PBEsol predicts that the Bi_{Sr}× defect (site 2 of 4) in Sr10Bi4O3 (I4/mmm, #139) (34-atom supercell, referenced to the pure elements) (remark: doubtful) has a formation energy E_f of -0.28 eV.
r2SCAN+rVV10 gives a neutral Ge-on-Si antisite in Ti2SiGe3 (C222) (36-atom cell, from the pure elements) (remark: doubtful: it includes the strain energy of another functional's geometry) a formation energy E_f of 0.11 eV.
PBEsol predicts that the V_{Se}× defect in Sn4S3SeTe4 (Cm, #8) (48-atom supercell, referenced to the pure elements) (remark: doubtful) has a formation energy E_f of 0.99 eV.
r2SCAN+SOC gives the H_{i}× defect in Y3Au2Ag3 (P31m, #157) (24-atom supercell, referenced to the pure elements) (remark: doubtful: it includes the strain energy of another functional's geometry) a formation energy E_f of -0.26 eV.